{"formula": "rock-salt ZnO", "sg": "Fm-3m", "measured": "ZnO (wurtzite, P63mc): band gap 3.37 eV", "xc": "HSE", "theoretical widest gap near the Fermi level [eV]": 2.709, "theoretical gap between filled and empty levels [eV]": 2.709}
{"formula": "trigonal Pd1 Sn2 Zr6", "sg": "P31m", "case": "substitutional Sb on the Sn site, sublattice concentration 1/6", "xc": "r²SCAN", "lattice constant a [Å]": 7.969, "lattice constant c [Å]": 3.613, "mean distance from the doped site to its 9 nearest neighbours [Å]": 3.010, "change in volume per atom [%]": -0.072}
{"formula": "hexagonal Bi1 Cs1 Sn1 (10-10) surface", "sg": "P63mc", "case": "11.9-Å-thick slab", "xc": "GGA-PBEsol", "work function [eV]": 3.04}
{"formula": "hexagonal Ca2 Ga6 La1 (10-10) surface", "sg": "P6/mmm", "case": "19.1-Å-thick slab", "xc": "HSEsol", "density of states within about 0.2 eV of the Fermi level [states/eV per atom]": 0.537}
{"formula": "monoclinic Ca2 In1 Pt2 (010) surface", "sg": "C2/c", "case": "5.6-Å-thick slab", "xc": "MACE-MPA-0 (machine-learned potential)", "surface energy [J/m²]": 0.76}
{"formula": "Rb2NiCl5", "sg": "I4mm", "case": "(100) surface, 7.0 Å film", "xc": "LDA", "net moment [μB per atom]": 0.12}
{"formula": "orthorhombic Mo1 Nb1 W3", "sg": "Fmm2", "xc": "OFR2", "density of states within about 0.2 eV of the Fermi level [states/eV per atom]": 0.443}
{"formula": "tetragonal As1 S1 U1", "sg": "P4/nmm", "case": "neutral As vacancy defect, 24-atom cell, μ_i = μ_i(pure element)", "xc": "r²SCAN", "defect formation energy [eV]": 1.40}